Simulation summary

formula, space group, case, functional, lattice parameter a [Å], unit-cell parameter c [Å], mean dopant-site bond length (CN = 2) [Å], change in average atomic volume [%]
PtPb3Bi, P42/mnm, "In substituting for Bi, 1 in 8", r2SCAN, 11.51, 4.153, 2.800, -0.913